| Formula | Case | Method | Remark | Rh–C distance in the transition state, breaking bond [Å] | O-H bond length in the transition state (forming bond) [Å] | Rigid-slab imaginary frequency at the first-order saddle point, given as a positive number [1/cm] | Total net Bader charge of the adsorbed species in the TS geometry [e] | Zero-point energy contribution to the forward activation barrier [eV] |
|---|---|---|---|---|---|---|---|---|
| the reaction Rh(acac)* + H* → Rh* + Hacac* on Al/Rh-terminated RhAl(110) | Hacac: acetylacetone (enol), acac: acetylacetonate | rev-vdW-DF2 | a much lower path may exist; an earlier saddle may be higher | 4.22 | 1.36 | 866 | -1.58 | -0.02 |